DFT results

With DD-RSH-CAM, we obtain for a Ba dopant on a Ti site (BaTi) in cubic strontium titanium oxide a r$_{min}$(Ba–O), charge state q = 0 of 2.33 angstrom, an off-center distance of the Ba dopant, charge state 0 of 0.69 angstrom, a r$_{min}$(Ba–O), charge state q = -2 of 2.31 angstrom and an off-center distance of the Ba dopant, charge state -2 of 0.44 angstrom.

With DD-RSH-CAM, we obtain for a Ba dopant on a Hf site (BaHf) in hafnium orthosilicate (HfSiO$_4$) (space group I4$_1$/amd) (remark: this charge state isn't settled) a r$_{min}$(Ba–O), charge state q = +2 of 2.43 angstrom, an off-center distance of the Ba dopant, charge state +2 of 0.42 angstrom, a r$_{min}$(Ba–O), charge state q = 0 of 2.37 angstrom, an off-center distance of the Ba dopant, charge state 0 of 0.07 angstrom, a r$_{min}$(Ba–O), charge state q = -1 of 2.38 angstrom and an off-center distance of the Ba dopant, charge state -1 of 0.06 angstrom.